Computed values

compound, case, theory, remark, "lg θ_eq for molecular adsorption at 250 °C, with no reactions considered"
a-SiO2 with a surface OH coverage of 4.1 per nm², "RuO4 adsorbed on a full inhibitor layer of 1,2,4-triazole (bound by triazole + OH* → C2H2N3* + H2O; 3.4 per nm²), 1.45 nm² surface unit cell, gas-phase pressure of 10 Pa", transition-state theory on HSE06-D3(BJ)//r²SCAN+rVV10, not checked against measurements; one patch of a glass that a learned potential made; the slab has a lower form; with estimated vibrations, -7.4